Simulation summary

a dielectric-dependent hybrid + spin-orbit coupling predicts that BiSc0.25Lu0.75O3/Ba0.5Sr0.5Zr0.5Ti0.5O3 on Ba0.5Sr0.5Zr0.5Ti0.5O3(001) has a ΔEv (BiSc0.25Lu0.75O3 relative to Ba0.5Sr0.5Zr0.5Ti0.5O3) of 1.090 eV, a calculated energy gap of BiSc0.25Lu0.75O3 of 3.558 eV and a calculated energy gap of Ba0.5Sr0.5Zr0.5Ti0.5O3 of 4.225 eV.